compound; space group; case; method; remark; result
YAG (YAG); -; chromium on the yttrium site (Cr_{Y}); r²SCAN; this charge state isn't settled; "distance from the Cr atom to its nearest neighbour, O (charge +3) 1.78 Å; displacement of the Cr atom from the lattice site (charge +3) 0.60 Å"
a-As2Se3; -; one CO2 molecule, at one cell's bottleneck, in a ring of 9 As and 8 Se atoms, centred 2.72 Å from the nearest atom of the undisturbed glass, closest contact O to As 2.80 Å; r²SCAN+rVV10; "not checked against measurements; a learned potential made the glass; a lower path may be missing"; "barrier to permeation (highest point of the easiest path through the glass, relative to the free gas) 0.77 eV; barrier to diffusion (highest point of the easiest path through the glass, relative to the lowest site) 1.22 eV; zero-point correction to the barrier to permeation 0.02 eV"
gallium zinc oxide (amorphous, 2 Ga per 1 Zn); -; "O atom (bonded to 2 Ga and 1 Zn; 3.09 Å from the defect) at an O vacancy (charge +2; the missing O was bonded to 2 Ga and 2 Zn; nearest metals Ga at 2.1 Å, Zn at 2.2 Å, Ga at 2.4 Å, Ga at 3.5 Å and Zn at 3.5 Å)"; HSE06 on r²SCAN geometries; "such values missed their lab check; a learned potential made the glass; includes a lasting rearrangement of the glass; the sign means little, as η is near 1"; quadrupole coupling C_Q of ¹⁷O -4.92 MHz
fluorinated (10-10)-oriented wurtzite ZnO, fluorine areal density 11.9×10¹⁴ cm⁻²; -; ligand transfer F* + SiCl(CH3)3 → Cl* + SiF(CH3)3, which hands Cl to a top Zn atom (originally bonded to 4 F and 1 O), in-plane supercell area: 1.34 nm2; RPBE//r²SCAN+rVV10; "not checked against measurements; the surface is metastable, as it has a lower form"; "energy of the most strongly bound state found (relative to the separated reactants) -0.38 eV; reaction energy (from the most strongly bound state found to the separated products) -0.38 eV"
the reaction Si2Cl6* → SiCl2SiCl3* + Cl* on Co/Si-terminated CoSi(100) precovered with 1.3 iPr-amd per nm²; -; 1.56 nm² cell, iPr-amd: N,N'-diisopropylacetamidinate; r²SCAN+rVV10//rev-vdW-DF2; "the same calculation in rev-vdW-DF2 missed its lab check on clean surfaces' barriers; the slab's lower magnetic state isn't used"; "activation barrier from the adsorbed reactant 0.13 eV; energy of the transition state relative to the gas-phase reactant -1.39 eV"
amorphous Ga-Zn oxide (Ga:Zn = 1:1); -; "O atom (neighbours Ga at 1.83 Å (which has 4 O), Ga at 1.90 Å (4 O), Ga at 2.12 Å (4 O); 2.57 Å from the defect) at interstitial H (charge -1; as H on metal; nearest metals Ga at 1.5 Å, Zn at 2.1 Å, Ga at 2.7 Å, Zn at 2.9 Å and Ga at 3.1 Å)"; r²SCAN; "not checked against measurements; a learned potential made the glass; usually not the lowest form at this charge; includes a lasting rearrangement of the glass; without the cell's charged background, about 0.2 eV higher per unit of positive charge; with the core hole its sign may differ"; "initial-state O 1s binding-energy shift (relative to its element's mean in the defect-free film) 0.20 eV; initial-state O 1s binding-energy shift (relative to the same atom without the defect) -0.62 eV"
surface-fluorinated monoclinic HfO2(-111) (F areal density 18.3 nm⁻²); -; one impact of a neutral 25 eV Ar atom, incident at 55° from the normal, on a line that passes 1.61 Å from F 1.2 Å above the top and 1.79 Å from F 0.3 Å above the top, slab at 0 K; r²SCAN; "not checked against measurements; one trajectory, not a mean; too near zero to tell its sign"; lasting energy change (of the relaxed slab and whatever left it, at rest, over the untouched slab and the free projectile) -0.02 eV
polar orthorhombic (Pca21) Hf0.75Zr0.25O2 with Gd on 6.25% of the cation sites and compensating vacancies on 1.56% of the O sites; -; stress-free, one quasi-random Hf23Zr7Gd2O63 cell, single domain, axis 1 the long one and 3 along the polarization as counted from fluorite; r²SCAN+rVV10; -; "clamped-ion piezoelectric constant e33 0.59 C/m²; internal-strain part of the piezoelectric constant e33 -2.04 C/m²; clamped-ion elastic constant C33 435 GPa"
tellurobismuthite (bismuth telluride); -; tungsten on the bismuth site (W_{Bi}); r²SCAN+rVV10; the spin is unsure; "unpaired electrons (charge +3) 0.0; unpaired electrons (charge +2) 1; unpaired electrons (charge +1) 2; unpaired electrons (charge 0) 3; local moment on the W atom (charge +2, in its PAW sphere) 1.25 μB; local moment on the W atom (charge +1, in its PAW sphere) 1.88 μB"
amorphous indium gallium zinc oxide with an atomic ratio of In:Ga:Zn = 1:2:1; -; "O atom (bonded to 1 In, 1 Ga and 1 Zn; 3.37 Å from the defect) at an O vacancy holding one H (charge -1; as H on metal; the missing O was bonded to 1 In and 2 Zn; nearest metals Zn at 1.7 Å, Zn at 1.9 Å, In at 2.3 Å, Ga at 3.3 Å and Ga at 3.7 Å)"; r²SCAN; "not checked against measurements; a learned potential made the glass; metals trap two of the electrons, and in HSE06 such forms are almost never as stable as charge +1; without the cell's charged background, about 0.2 eV higher per unit of positive charge; with the core hole its sign may differ"; "initial-state O 1s binding-energy shift (relative to its element's mean in the defect-free film) -0.58 eV; initial-state O 1s binding-energy shift (relative to the same atom without the defect) 0.09 eV"
c-indium oxide; -; cadmium on the indium site (Cd_{In}), indium site of C2 point symmetry, charge q = -1, scattering from mobile carriers omitted, [defect] = 1 × 10²⁶ m⁻³, temperature 300 K, relaxation-time approx.; PBEsol (partly with r²SCAN force constants) + T-matrix and Boltzmann transport; "the same calculation in r2SCAN missed its lab check on dopants that give free carriers; the defect's scattering is probably a little low"; "phonon frequency (below which 50% of the heat is carried) 1.5 THz; phonon mean free path (below which 50% of the heat is carried) 130 nm"
4H-silicon carbide; -; titanium-magnesium pair (Ti_{Si}–Mg_{Si}), 4H polytype, charge 0, spin 1, on the quasi-cubic site of Si and the quasi-cubic site of Si, about C1 symmetry, nucleus: C with 3 Si at 1.83 to 1.85 Å and 1 Mg at 2.12 Å, 3.43 Å from the atom with the most spin; PBEsol on HSE06 geometries; the ground state is unsure; "isotropic ¹³C hyperfine coupling a 8.59 MHz; axial ¹³C hyperfine coupling b (A∥ = a + 2b) 9.58 MHz; net spin on the atom (in its Voronoi cell) 0.211 electrons"
alpha-quartz SiO2; P3221; Ga on Si's site next to Ge on Si's site, charge +1, spin 1, about C1 symmetry, nucleus: O with 2 Si at 1.59 to 1.64 Å, 4.09 Å from the atom with the most spin; HSE06; -; net p spin on the atom (in its PAW sphere) 0.084 electrons
La-doped antipolar orthorhombic Pbca ZrO2 with 6.25% La on the cation sites and 1.56% charge-compensating O vacancies on the O sites; -; in-plane cell vectors of the polar phase's (001) plane scaled by 0% biaxial strain, own orientation of lowest energy, one special quasi-random Zr30La2O63 cell; PBEsol; not checked against measurements; "shortest edge of the pseudocubic cell 5.076 Å; middle edge of the pseudocubic cell 5.103 Å; longest edge of the pseudocubic cell 5.284 Å"
hydroxylated α-Al2O3(0001), with 15.3 bridging OH per nm²; -; band of the symmetric C-H stretch of CH3 bonded to O (2 modes per cell) at the reacting site after the step O-H* + SiPh(OMe)3 → O-SiPh(OMe)2* + MeOH, 1.4 nm² cell; r²SCAN+rVV10; "such values missed their lab check in r2SCAN+rVV10; the product may have lower forms"; "harmonic wavenumber (intensity-weighted mean) 2997 cm-1; anharmonic wavenumber (Morse estimate) 2863 cm-1; harmonic wavenumber with D in place of H 2145 cm-1"
monolayer GaS supported by a polar CuGaP2Se6 monolayer; -; √3×√3 on 1×1, rotated 30°, polar layer strained to match, dipole switched from pointing away from GaS to pointing toward it; HSE06-D3(BJ) on r²SCAN+rVV10 geometries; not checked against measurements; change in the electrostatic potential step (vacuum above minus below) 0.675 V
a-GeS2; -; reaction S-S + HBr → S-Br + H-S of one molecule with one S-S bond, at one 2.06 Å bond picked for a low transition state, with the attacked S bonded to 1 S and 1 Ge, and the leaving S to 2 S at an angle of 107° to the bond, before the molecule comes; r²SCAN+rVV10; a learned potential made the glass; "Bader charge of the attacked S -0.35 e; Bader charge of the leaving S 0.02 e"
Ni2Si; Pnma; S migration by the interstitial mechanism, in the slowest direction, along [001]; r²SCAN + harmonic transition-state theory; "not checked against measurements; the small cell strains the interstitial, raising its energy; the small cell strains the saddle, raising its energy; an unconverged hop may be higher; most of the impurity would be trapped at vacancies, so a measured diffusivity would be lower"; "log10 of the diffusivity in m²/s (100 °C) -14.3; log10 of the diffusivity in m²/s (400 °C) -11.0; log10 of the diffusivity in m²/s (800 °C) -9.6; activation energy of diffusion (Arrhenius slope at 400 °C) 0.52 eV; log10 of the diffusion prefactor D0 in m²/s (400 °C) -7.1"
gallium zinc oxide (amorphous, 1 Ga per 5 Zn); -; "O atom (bonded to 4 Zn; 2.95 Å from the defect) at an O vacancy holding two H (charge +2; as one H on metal and a hydroxyl; the missing O was bonded to 4 Zn; nearest metals Zn at 1.9 Å, Zn at 2.0 Å, Zn at 2.4 Å, Zn at 2.7 Å and Zn at 3.5 Å)"; LAK on r²SCAN geometries; "such values missed their lab check; a learned potential made the glass; the sign means little, as η is near 1"; quadrupole coupling C_Q of ¹⁷O 1.66 MHz
amorphous Si3N4 with 4.3 NH2 and 4.3 NH per nm²; -; "etch step (*N)SiF3 + HF(g) + H2O(g) → *NH + H2O(g) + SiF4(g) (HF breaking the last Si-N back bond, with H2O as the proton's relay; once the site has reacted with 2 HF; the site also has a dative bond to *NH2), at the Si that starts bonded to F at 1.61, F at 1.61, F at 1.63, N at 1.72 and N at 2.15 Å, whose 1.72 Å bond breaks, 1.16 nm² cell"; transition-state theory on r²SCAN+rVV10; "this method missed its lab check on barriers; a higher saddle may lie on the way; its edge-sharing tetrahedra may be unusually reactive; one patch of a glass that a learned potential made; one site of one small amorphous model; the surface is metastable, as it has a lower form"; "log10 of the rate constant of crossing the barrier in s⁻¹ (from the adsorbed state, 25 °C) -14.2; log10 of the rate constant of crossing the barrier in s⁻¹ (from the adsorbed state, 250 °C) -3.4; log10 of the rate constant of crossing the barrier in s⁻¹ (from the adsorbed state, 600 °C) 2.4"
GaF3(01-12) at its fivefold site; -; reaction Ga(CF3COO)* + F* + CF3COOH(g) → Ga(CF3COO)2* + HF(g) at a top Ga atom (originally bonded to 5 F), 2.01 nm² cell; r²SCAN+rVV10; "not checked against measurements; a state may be metastable"; reaction energy of the ligand's uptake -0.20 eV
monoclinic ZrO2; P21/c; Ca on Zr's site next to Ta on Zr's site, charge -2, spin 1/2, about C1 symmetry, nucleus: Zr with 7 O at 2.06 to 2.27 Å, 3.43 Å from the atom with the most spin; HSE06; -; "net spin on the atom (in its Voronoi cell) 0.012 electrons; net s spin on the atom (in its PAW sphere) 0.003 electrons; net d spin on the atom (in its PAW sphere) 0.009 electrons"
H2 on O/Ir(211) at an O precoverage of 9.1 atoms/nm²; -; periodic surface cell of 1.09 square nanometres; rev-vdW-DF2; "a pose with a barely broken bond is lower; an adsorbed state may be short-lived; the layer has a lower arrangement that the search missed; the search may have missed a lower arrangement of the layer"; H-H bond length within the adsorbate 0.75 Å
cubic SrTiO3; Pm-3m; interstitial Pd; DD-RSH-CAM; "a lower state may be missing; this method missed its lab check on levels"; emission width at 300 K (hole capture at charge +1) 0.76 eV
indium gallium oxide (amorphous, 1 In per 2 Ga); -; "In atom (bonded to 6 O; to 5 O without the defect; 2.45 Å from the defect) at interstitial H (charge +1; as a hydroxyl; nearest metals Ga at 2.3 Å, Ga at 2.4 Å, In at 2.5 Å, Ga at 3.0 Å and In at 3.0 Å)"; HSE06 on r²SCAN geometries; "such values missed their lab check, which had only other elements; a learned potential made the glass"; quadrupole coupling C_Q of ¹¹⁵In -221 MHz
hydrolysis of the silicon-oxygen (Si-O) bond of the SiO2 model cluster Si(OSiH3)3-OH in water, promoted by NH4⁺; -; 3 additional explicit water molecules, 1 M etchant, associative mechanism; LC-ωPBE-D3(BJ)/SMD//B3LYP-D4; "this method missed its lab check; in ωB97M-V/SMD it lies below a neighboring minimum, so is no barrier from that side"; Gibbs energy of the second transition state relative to the separated reactants (Si-O breaks and H transfer, 25 °C) 81.6 kJ/mol
interstitial Co in OH-containing a-SiO2 at one OH group per six Si; -; total charge +2, E_F halfway between the band edges, sample mean over cells with the metal at each cell's lowest-energy site; DD-PBE0 on r²SCAN geometries; "not checked against measurements; the glass is a bond-switching model"; solution energy (against a free Co atom) -2.81 eV
wurtzite GaN; P63mc; Fe migration by the interstitial mechanism, path: the lowest for long-range travel within one plane, charge +1; PBEsol; "a rival form or path lies close; not checked against measurements"; migration volume (positive if pressure raises the barrier) 2.2 Å³
N-vacancy defect near the interface of pseudomorphically strained Al0.25Ga0.75N on GaN(0001); -; 6.2 Å into the GaN from interface 2, the N face, (000-1), of GaN against Al0.25Ga0.75N, total charge +2, reaction: H in the N vacancy → the vacancy + H on a nearby anion; HSE06 + transition-state theory with a kT/h prefactor; "one path at one site in one model; not checked against measurements"; "log10 of the zero-point-corrected forward rate per second (at 125 °C) -17.6; log10 of the zero-point-corrected forward rate per second (at 400 °C) -4.9"
solid C2H9B3Cl2N4 (SMILES CN(C)B1NB(Cl)NB(Cl)N1); -; P-1 molecular crystal with 4 formula units in the primitive unit cell; PBE0-D4//rev-vdW-DF2; "the same calculation in rev-vdW-DF2 missed its lab check on differences between like compounds; melting and decomposition are ignored; a very soft mode may overstate the entropy and pressure"; "log10 of the vapor pressure in Pa (25 °C) 0.8; log10 of the vapor pressure in Pa (50 °C) 2.0; log10 of the vapor pressure in Pa (100 °C) 3.8; log10 of the vapor pressure in Pa (150 °C) 5.1; sublimation temperature at a vapor pressure of 1 Torr 327 K"
solid Pb(C12H28NP2Se2)2 (C12H28NP2Se2 has SMILES CC(C)P(=[Se])(N=P([Se-])(C(C)C)C(C)C)C(C)C); -; C2/c molecular crystal with 4 formula units in the primitive unit cell; rev-vdW-DF2; -; "mean Pb-Se bond length 2.976 Å; shortest intermolecular H-H contact 2.22 Å; shortest intermolecular C-H contact 2.82 Å; shortest intermolecular C-C contact 3.46 Å; shortest intermolecular Pb-Se contact 3.46 Å"
Ruddlesden-Popper Sr4Ti3O10 with 2 Hf for Ti in 2 formula units; -; lowest arrangement found, stress-free, space group P21/c, the ideal Ruddlesden-Popper cell's axes a ≤ b, single domain at 0 K and fixed strain; LDA; "the same calculation in r2SCAN+rVV10 missed its lab check; the Ruddlesden-Popper cell can't hold tilts that may lower it; functionals disagree over twofold along one direction"; "lowest principal static permittivity 25.6; middle principal static permittivity 146; highest principal static permittivity 153"